Simulation summary

Ba2ZrSnO6 in Fm-3m; r²SCAN; formation energy per atom: -3.1 eV atom⁻¹
Rb3MoO4(OH) in Cc, no. 9; HSE; theoretical minimum direct band gap: 4.77 eV